Calculated properties

Task: estimate the r2SCAN+rVV10 result for monoclinic Ti$_2$IrS$_6$ in C2/m.
Answer: Bader volume averaged over Ti sites 8.6 Å^3, Bader volume averaged over Ir sites 15.1 Å^3 and Bader volume averaged over S sites 23.1 Å^3

Q: What does DFT-r2SCAN give for monoclinic AgGe$_2$As$_3$ in Cc?
A: The Bader volume averaged over Ag sites is 23.1 Å^3, the Bader volume averaged over Ge sites is 20.1 Å^3 and the Bader volume averaged over As sites is 26.7 Å^3.